Computed values

- cubic LiAlCo$_{4}$Se$_{8}$ in #216: PET-OMat-S (machine-learned potential) V/N 19.0 Å³/atom